Computed values

compound & case & method & net rise of the SiCl$_{3}$ over the first 22.79 fs [Å] & net rise of the SiCl$_{3}$ over the first 49.19 fs [Å] & net rise of the SiCl$_{3}$ over the first 82.19 fs [Å] & net rise of the SiCl$_{3}$ over the first 137.19 fs [Å] \\
\hline
(111)-oriented Si slab with one Si-H bond per top atom, to which 3.5 HCl per nm² is then added & recoil ejection of SiCl3 from the surface, 1.15 nm² cell, 0 K, one simulation of a 3.779 eV kick along the outward normal to the whole SiCl$_{3}$ unit, which is anchored by 1 Si-Si bond and whose Si sits 1.10 Å below the top atom & r2SCAN molecular dynamics & 0.51 & 1.02 & 1.52 & 2.01 \\